Computed values

Task: estimate the r2SCAN + spin-orbit coupling result for holes in C14H26N2O12Zn (P-1) (remark: The holes are so heavy that they may hop rather than move in bands, which the calculation assumes).
Answer: Seebeck coefficient α for a doping density of 1e+18/cm³ at 900 K 733 μV/K, Seebeck coefficient α for a doping density of 1e+19/cm³ at 900 K 534 μV/K, Seebeck coefficient α for a doping density of 1e+20/cm³ at 900 K 335 μV/K and Seebeck coefficient α for a doping density of 1e+21/cm³ at 900 K 129 μV/K

Q: What does r2SCAN+U give for WMoF6 (R-3)?
A: The phonon cut-off frequency ν_max is 629 cm-1, the highest zone-center longitudinal optical phonon frequency is 625 cm-1, the mean vibrational frequency is 278 cm-1, the Debye temperature ΘD based on the mean phonon frequency ⟨ω⟩ is 533 K, the maximum phonon gap is 98 cm-1 and the zero-point energy (ZPE) is 51.7 meV atom⁻¹.

Q: What does DFT (r2SCAN) give for barium divanadate (Ba2V2O7) (P-1)?
A: The maximum polar-mode LO frequency ωLO is 974 cm-1.

Task: estimate the r2SCAN+rVV10 result for BaGaAlS4 (P4/nbm) (at 600 K).
Answer: κ_lat 2.2 W m⁻¹ K⁻¹, lattice contribution to thermal conductivity in the isotopically pure limit 2.2 W m⁻¹ K⁻¹, polycrystalline lattice thermal conductivity (100 nm grain size) 1.7 W m⁻¹ K⁻¹, phonon thermal diffusivity 1.4 mm²/s, heat capacity at constant volume (Cv) 1.58 MJ/(m³ K) and Cv-weighted anharmonic phonon linewidth as % of frequency 3.7